SCAN predicts that ordered In0.375Ga0.25Al0.375N (No. 6) has a cell volume per atom of 12 Å^3/atom.

PET-OMat-S (machine-learned potential) predicts that RuPtPdNi intermetallic (No. 47) has a cell volume per atom of 14 Å^3/atom.

GGA-PBEsol gives AlBN2 (No. 156) (-3% biaxial strain parallel to (0001)) a cell volume per atom of 8 Å^3/atom.

PET-MAD-S 1.6 (machine-learned potential) gives cadmium indium selenide (No. 39) a cell volume per atom of 29 Å^3/atom.

PET-OMat-S (machine-learned potential) gives Ag7Mg intermetallic (No. 187) a cell volume per atom of 18 Å^3/atom.

DFT-LDA gives AsSSe2Tl3 (No. 8) (+0.8% uniaxial strain parallel to [001]) a cell volume per atom of 26 Å^3/atom.

PET-MAD-S 1.6 (machine-learned potential) predicts that AlWN2 (R-3m) has a cell volume per atom of 9 Å^3/atom.

GGA-PBE predicts that CaAg4Sb2 (R-3m) has a cell volume per atom of 23 Å^3/atom.